Computed values

* Sc$_2$YAl$_3$O$_9$ in Cmmm, #65: LDA calculated minimum vertical band gap 1.915 eV
* TiSiO$_4$ in P$\bar{4}$2$_1$m, #113: PBE calculated minimum vertical band gap 1.580 eV